rhombohedral Ca8In15SbO32 in R-3m, ISPIN = 1 by r²SCANh => ρ 5.56 g/cc
InAlN2 in Pna21, (320) surface by r²SCAN+rVV10 => surface energy γ 2.14 J m⁻²
NaBiTe2 in I41/amd by r2SCAN => magnetization M 0.00 Bohr magnetons per atom
face-centered cubic Sn by r2SCAN => ρ 7.21 g/cc, E_coh per atom 3.01 eV atom⁻¹, electronic DOS g(EF) 0.511 per eV per atom; vs experimental value: Sn (I41/amd): cohesive energy = 3.122 eV per atom (enthalpy of atomisation); Sn (white tin (β, body-centred tetragonal), I41/amd): density = 7.3 g/cm³
YRh3P2 in C2/m by r2SCAN => E_f -1.16 eV atom⁻¹
trigonal Ni5Ga6 in P-3m1 by r2SCAN => magnetization M 0.00 Bohr magnetons per atom
orthorhombic Mg2GaSbN4 in Pmn21 by r²SCAN+rVV10 => magnetization M 0.00 Bohr magnetons per atom
monoclinic BiTa3O9 in P21/m by DD-RSH-CAM with spin-orbit coupling => calculated difference between the lowest direct and fundamental band gaps (E_dir − Eg) in DD-RSH-CAM 0.00 eV
triclinic In12RhV3O28 in P1 by r2SCAN => volume 12.0 Å³/atom
tetragonal GdHfRh2 in P4/mmm by r2SCAN => transport spin polarisation Pt (negative for minority spin) 9 %, lowest plasma frequency ωp along any direction 4.60 eV, intraband plasma frequency maximised over crystal directions 5.44 eV, resistivity–MFP product 11.1 10⁻¹⁶ Ω m², best-axis ρλ product 9.7 10⁻¹⁶ Ω m², product of bulk resistivity and mean free path along the least favourable axis 12.0 10⁻¹⁶ Ω m²
La2Ir2Si in C2/c by r2SCAN => ρ 10.55 g/cc, energy above the lowest-energy combination of other phases 56 meV atom⁻¹, E_coh per atom 6.28 eV atom⁻¹, electronic DOS g(EF) 0.59 per eV per atom
monoclinic HfTi2C2 in C2/c, (10-1)-oriented surface, slab: large by the study of adsorption in BEEF-vdW (on RPBE's structures) => standard deviation of the chlorine adsorption energy over the BEEF-vdW ensemble 0.25 eV
hexagonal BaGeTeO6 in P-6c2, (0001)-oriented surface by r2SCAN => r2SCAN molecular adsorption energy of H2 -0.15 eV
SrNi2As2 in I4/mmm by r2SCAN => G-modulus 33 GPa, E-modulus 85 GPa
Zr2Cu2Al in Cmmm by r2SCAN => magnetization M 0.00 Bohr magnetons per atom
monoclinic Fe5AlSi4 in C2/m by r2SCAN => G-modulus 167 GPa, E-modulus 415 GPa
tetragonal Zr2GeAsTe2 in P-4m2 by PBEsol => magnetization M 0.00 Bohr magnetons per atom
trigonal SrMg2N2 in P-3m1 by r²SCAN+U ΔSCF, scaled to measurement => estimated energy of the first Ce³⁺ 4f–5d absorption band 1.92 eV
triclinic CuZn3AlS5 in P1 by r²SCAN+rVV10 => K0 84 GPa
rhombohedral CdIn4Sb4S in R3m, (11-20)-oriented surface by r2SCAN (remark: on (11−20), next to Cd and S) => r2SCAN activation energy for H2 dissociation from the gas phase 0.985 eV, energy of dissociatively adsorbed H2 with adjacent fragments, using the r²SCAN functional 0.95 eV, r2SCAN transition-state energy for H2 dissociation 0.98 eV
orthorhombic Ag7CuCr8Hf8S32 in Fmm2 by r2SCAN => largest atomic magnetic moment 2.79 μB, volume magnetization μ0M 0.00 T, energy by which FM order is favored over the best competing order -9 meV per magnetic atom
tetragonal Ga2GeTe in I-42d, (110)-oriented surface by r2SCAN (remark: on (110), nearest to Ga and Ge) => r2SCAN activation energy for H2 dissociation from the gas phase 0.808 eV, r2SCAN transition-state energy for H2 dissociation 0.81 eV
orthorhombic Rh5Si3 in Pbam by r2SCAN => volume 13.2 Å³/atom
trigonal Zr2O in P-3m1 by r2SCAN => E_f -1.91 eV atom⁻¹